## BuOH adsorbed on Mo(110), with half a layer of O in threefold hollows (2×1), coverage 0.89 per nm², intact
rev-vdW-DF2 results
shortest bond from adsorbate O to surface Mo: 2.37 Å